At the DFT-r2SCAN level, CdSeO₄ (Pmn2₁) shows an energy of formation of -0.98 eV/atom. In experiments on CdSeO4 (phase not stated), the formation enthalpy is -151.3 kcal/mol, or -1.094 eV/atom (298 K).